Calculated properties

| Crystal | Space group | System | Theory | Remark | Result |
|---|---|---|---|---|---|
| trigonal Bi4SiTe7 | P-3m1, no. 164 | - | rVV10 | - | GH 21.67 GPa; Young's modulus E in the Hill approximation 53.90 GPa; C11 70.71 GPa; C12 17.32 GPa |
| GeNbTe4 | - | neutral vacancy on the Te sublattice (next to 2 Nb and 3 Te) in a sheet, 36-atom cell | DFT-PBEsol | doubtful: the cells may differ in a second way, such as a distortion that only some of them made, so their differences needn't come from the stated change | workfunction 4.21 eV |